DFT results

formula; symmetry; case; method; remark; result
tetragonal V3B2; P4/mbm, #127; -; DFT-r2SCAN; -; density of states within about 0.2 eV of the Fermi energy 0.330 states/eV per atom
rhombohedral ordered Cd0.5Zn0.5Se; R3m, #160; -; DFT-PBEsol; -; average volume per atom 25 Å^3/atom
tetragonal Fe2AlSi; P4/mmm, #123; -; optB86b-vdW; -; "density of states within about 0.2 eV of the Fermi energy 0.875 states/eV per atom; average Fermi velocity 2.801 10⁵ m/s"
orthorhombic BaMg2Ga6; Immm, #71; (100) slab, 8.6-Å-thick slab; AM05; -; workfunction 3.2 eV
cubic HfRhNi4; F-43m, #216; copper substitutional on rhodium, 1 in every 4 substituted; DFT-HSE06; -; density of states within about 0.4 eV of the Fermi energy 0.575 states/eV per atom
cubic NbCo5; F-43m, #216; neutral vacant cobalt site (16-fold site), supercell size: 24 atoms; PBEsol+DMFT; -; "largest paramagnetic-state d-shell local moment at long times 1.309 Bohr magnetons; largest instantaneous d-electron local moment 1.755 Bohr magnetons"
monoclinic InAl3P2As2; Cm, #8; (010) slab, 10.0-Å-thick slab; DFT-HSE06; -; E_vac − E_VBM 5.9 eV
Cu3Si; -; (0001) film, about 8 Å thick; BLYP; doubtful: the k-mesh, or the interpolation on it, may be too coarse; workfunction 4.4 eV
monoclinic FeSbSe; P2_1/c, #14; (010) slab, 12.1-Å-thick slab; DFT-r2SCAN; -; electron affinity 4.6 eV
Zn3GeSb4; I-42m; neutral Zn interstitial, 32-atom cell; DFT-r2SCAN; -; largest host-atom relaxation distance 0.193 angstrom
NiAs-type AlP; P63/mmc; (11-20) surface, 5.4 Å film; DFT-PBEsol; -; density of states within about 0.4 eV of the Fermi energy 0.353 states/eV per atom
monoclinic SrBiO2Br; P2_1/m, #11; (010) slab, 4.2-Å-thick slab; HSE12; -; theoretical band-gap energy 4.5 eV